NbW4Mo (100) surface (space group Cmm2), film thickness 9.5 Å
functional: r2SCAN
surface energy σ: 3.89 J m⁻²

In6Ga2Bi (010) surface (space group C2/m), film thickness 9.4 Å
functional: LDA
remark: doubtful: it includes the strain energy of another functional's geometry
surface energy σ: 0.51 J m⁻²

VW5Mo6 (001) surface (space group Immm), film thickness 19.9 Å
functional: r2SCAN
surface energy σ: 3.26 J m⁻²

Ta2W3 (10-11) surface (space group R-3m), film thickness 15.0 Å
functional: PBEsol
surface energy σ: 3.77 J m⁻²

Ag5Al3 (11-20) surface (space group R3m), film thickness 4.4 Å
functional: r2SCAN
remark: doubtful: the cells may differ in a second way, such as a distortion that only some of them made, so their differences needn't come from the stated change
surface energy σ: 1.08 J m⁻²

ZnAl (100) surface (space group P4/nmm), film thickness 7.0 Å
functional: PBEsol
surface energy σ: 1.06 J m⁻²

ordered In0.5Al0.5P (110) surface (space group I-42d), film thickness 8.0 Å
functional: r2SCAN+D3(BJ)
remark: doubtful: it includes the strain energy of another functional's geometry
surface energy σ: 1.01 J m⁻²

Rb3LuF6 (space group C2/m), (010) surface, 9.9 Å film
functional: PET-MAD-S 1.6 (machine-learned potential)
surface energy σ: 0.36 J m⁻²

BaHfSe3 (010) surface (space group Cmcm), film thickness 10.7 Å
functional: HISS+SOC
remark: doubtful: it includes the strain energy of another functional's geometry
surface energy σ: 0.25 J m⁻²

CsMgI3 (10-10) surface (space group P6_3/mmc), film thickness 21.1 Å
functional: HSE06
surface energy σ: 0.06 J m⁻²

AgCuSb (100) surface (space group I4/mmm), film thickness 6.3 Å
functional: PET-OMAD-S (machine-learned potential)
surface energy σ: 0.86 J m⁻²

MoCo3Ni4 (100) surface (space group I4/mmm), film thickness 8.7 Å
functional: HISS
remark: doubtful: it includes the strain energy of another functional's geometry
surface energy σ: 1.41 J m⁻²

La3RhSe2 (100) surface (space group I4/mmm), film thickness 8.5 Å
functional: HSE06
remark: doubtful: it includes the strain energy of another functional's geometry
surface energy σ: 0.88 J m⁻²

CaGa2Al2 (100) surface (space group P4/nmm), film thickness 4.3 Å
functional: r2SCAN
surface energy σ: 0.87 J m⁻²

IrAsTe (space group P21/c), (001) surface, 12.4 Å film
functional: LDA
remark: doubtful: it includes the strain energy of another functional's geometry
surface energy σ: 1.12 J m⁻²

Hg3STe2 (100) surface (space group Cmc2_1), film thickness 20.0 Å
functional: SG4
remark: doubtful: it includes the strain energy of another functional's geometry
surface energy σ: 0.12 J m⁻²

V6Mo (100) surface (space group C2/m), film thickness 17.8 Å
functional: PET-MAD-S 1.6 (machine-learned potential)
surface energy σ: 3.13 J m⁻²

NbCu2 (101) surface (space group I4/mmm), film thickness 10.5 Å
functional: BEEF-vdW
remark: doubtful: it includes the strain energy of another functional's geometry
surface energy σ: 1.94 J m⁻²

MnNi5 (010) surface (space group Cmmm), film thickness 20.9 Å
functional: HSE06
remark: doubtful: it includes the strain energy of another functional's geometry
surface energy σ: 2.20 J m⁻²

BaRh2Sn (10-10) surface (space group P6_3/mmc), film thickness 11.8 Å
functional: HSE06
remark: doubtful: it includes the strain energy of another functional's geometry
surface energy σ: 1.21 J m⁻²

V9Ir (100) surface (space group C2/m), film thickness 18.0 Å
functional: r2SCAN
remark: doubtful: it includes the strain energy of another functional's geometry
surface energy σ: 3.42 J m⁻²

Mg6In2Ga (10-10) surface (space group P-62m), film thickness 6.9 Å
functional: PET-OMat-S (machine-learned potential)
surface energy σ: 0.58 J m⁻²

Pb3CdS4 (space group Imm2), (100) surface, 8.1 Å film
functional: optB88-vdW
surface energy σ: 0.36 J m⁻²

Pt2Pd8Bi (100) surface (space group C2/m), film thickness 6.9 Å
functional: PET-OMAD-S (machine-learned potential)
surface energy σ: 2.12 J m⁻²

MgLaYAg (space group P4mm), (110) surface, 5.3 Å film
functional: HSE06
remark: doubtful: it includes the strain energy of another functional's geometry
surface energy σ: 0.90 J m⁻²

LaYPt2 (space group Amm2), (010) surface, 11.5 Å film
functional: r2SCAN+SOC
surface energy σ: 1.27 J m⁻²

Ta3Mo2 (110) surface (space group I4/mmm), film thickness 6.8 Å
functional: PBEsol
surface energy σ: 2.94 J m⁻²

ZrCu2Sn (10-10) surface (space group P6_3/mmc), film thickness 7.4 Å
functional: r2SCAN+SOC
remark: doubtful: it includes the strain energy of another functional's geometry
surface energy σ: 1.80 J m⁻²

Ta (001) surface (space group Im-3m), film thickness 8.2 Å
functional: r2SCAN+SOC
surface energy σ: 2.70 J m⁻²
lab value: Ta (Im-3m): mean surface energy 2.5 J/m² (at the melting point)

In2GaPSb2 (100) surface (space group I-4m2), film thickness 4.4 Å
functional: PET-MAD-S 1.6 (machine-learned potential)
surface energy σ: 0.45 J m⁻²

CsPdBr3 (space group C2/c), (110) surface, 12.7 Å film
functional: LDA (VWN)
remark: doubtful: it includes the strain energy of another functional's geometry
surface energy σ: 0.16 J m⁻²

CoPt2 (001) surface (space group Cmcm), film thickness 9.5 Å
functional: MEAM (force field)
surface energy σ: 2.33 J m⁻²